## Ti6Nb2V (C2/m)
r2SCAN results
magnetization M: 0.00 μ_B/atom